Simulation summary

compound; space group; system; functional; remark; result
Y3Ag3Ga8; Immm; relaxed using the r2SCAN functional, a the shortest axis and c the longest; DFT (PBEsol); -; mean Fermi velocity 5.81 ×10⁵ m/s
Ir (fcc) sigma-7 (321)[-111] symmetric tilt grain boundary with B solute; -; one solute per 0.83 nm² of boundary area; DFT (PBEsol); only its sign in r2SCAN was checked against measurements; Rice-Wang change in the work of separation per solute atom (negative if embrittling) (solute at its most stable site on either fracture surface) -0.01 eV